HfZrO4 (space group Pc), +1% biaxial strain in the (100) plane by LDA -> calculated smallest valence-to-conduction band gap at the same k-point 3.786 eV
ScInN2 (space group R-3m) by HSEsol+SOC -> calculated smallest valence-to-conduction band gap at the same k-point 3.409 eV